{"formula": "Pb3ZrTi2O9", "sg": "P4mm", "xc": "DFT-r2SCAN", "remark": "doubtful: it relaxed to a cell whose proportions differ from the given one's by over 8%", "mean electron mass [electron masses]": 0.92}
{"formula": "ScPb2SbO6", "sg": "P4/mmm", "case": "-3% uniaxial strain along [110]", "xc": "DFT-PBEsol", "mean electron mass [electron masses]": 0.27}
{"formula": "trigonal Sn3SiGe5C9", "sg": "P31m", "case": "-2% biaxial strain in the (0001) plane", "xc": "GLLB-SC", "mean electron mass [electron masses]": 0.33}
{"formula": "hexagonal MgFBr", "sg": "P6_3/mmc", "case": "+2.4% uniaxial strain along [1-100]", "xc": "LAK", "mean electron mass [electron masses]": 0.39}
{"formula": "Y3Au3Sb4", "sg": "I-43d", "xc": "DFT-r2SCAN", "mean electron mass [electron masses]": 0.27}
{"formula": "orthorhombic SnZrHfBa3O9", "sg": "Amm2", "xc": "DFT-PBE", "mean electron mass [electron masses]": 0.56}
{"formula": "trigonal AlGa2P3", "sg": "P3m1", "xc": "DFT (LDA)", "mean electron mass [electron masses]": 0.35}
{"formula": "monoclinic SnSi11", "sg": "Cm", "case": "-0.75% uniaxial strain along [001]", "xc": "DFT (LDA)", "remark": "doubtful", "mean electron mass [electron masses]": 0.27}
{"formula": "rhombohedral GaIn2YO6", "sg": "R3", "case": "-1% uniaxial strain along [1-100]", "xc": "DFT-PBE", "mean electron mass [electron masses]": 0.25}
{"formula": "cubic PbCsBr3", "xc": "SCAN", "mean electron mass [electron masses]": 0.21}
{"formula": "ZnSnO2", "sg": "P4mm", "xc": "PBE+D3(BJ)", "remark": "doubtful", "mean electron mass [electron masses]": 0.32}
{"formula": "BaAl2TiO6", "sg": "P4/mmm", "xc": "DFT-PBE", "mean electron mass [electron masses]": 0.98}
{"formula": "hexagonal ZnBaCO3F2", "sg": "P6_3/m", "case": "+1.5% biaxial strain in the (10-10) plane", "xc": "DFT-PBEsol", "mean electron mass [electron masses]": 0.53}
{"formula": "monoclinic Sn4S2TeSe", "sg": "Pm", "xc": "optB88-vdW", "mean electron mass [electron masses]": 0.32}
{"formula": "rhombohedral AlGaO3", "sg": "R3m", "case": "+0.8% biaxial strain in the (11-20) plane", "xc": "DFT-PBE", "mean electron mass [electron masses]": 0.28}
{"formula": "orthorhombic NaIO2H2", "sg": "Cmcm", "xc": "DFT (LDA)", "remark": "doubtful", "mean electron mass [electron masses]": 0.71}